InAl3As4 [P-43m], Nb on In's site, an ordered alloy by DD-RSH-CAM -> nearest-neighbour distance d$_{NN}$ of Nb (neighbour: As), charge +2 2.49 Å, Nb displacement from the ideal lattice site, charge state +2 0.03 Å, nearest-neighbour distance d$_{NN}$ of Nb (neighbour: As), charge +1 2.51 Å, Nb displacement from the ideal lattice site, charge state +1 0.02 Å, nearest-neighbour distance d$_{NN}$ of Nb (neighbour: As), charge 0 2.55 Å, Nb displacement from the ideal lattice site, charge state 0 0.01 Å